Computed values

When interstitial C near the interface of amorphous Al2O3 on amorphous InGaZn4O7 (3.5 Å into the amorphous InGaZn4O7 from interface 2, bonded to 3 O at charge +4, bonded to 1 In + 2 O at charge +2) is calculated with HSE06 (remark: one site in one model; a metastable level; the glass itself may hold the carrier; includes a wider rearrangement of the stack; this method missed its lab check), the thermodynamic charge-state transition energy (+3/+2) measured from the valence band top of amorphous InGaZn4O7 is 0.67 eV, the trap level (+3/+2) below EC of a-InGaZn4O7 is 1.80 eV, the thermodynamic charge-state transition energy (+3/+2) measured from the valence band top of amorphous Al2O3 is 0.87 eV and the trap level (+3/+2) below EC of a-Al2O3 is 4.57 eV. When substitutional Ga on an Hf site near the amorphous HfO2/amorphous InGaZn4O7 interface (interface 2, depth 1.2 Å into a-HfO2, 6 oxygen neighbors) is calculated with HSE06 (remark: one site in one model; a metastable level; involves a charge at which the stack's own anions bond to each other; this method missed its lab check), the thermodynamic charge-state transition energy (+1/0) measured from the valence band top of amorphous InGaZn4O7 is 1.54 eV, the trap level (+1/0) below EC of a-InGaZn4O7 is 0.93 eV, the thermodynamic charge-state transition energy (+1/0) measured from the valence band top of amorphous HfO2 is 1.52 eV and the trap level (+1/0) below EC of a-HfO2 is 4.03 eV.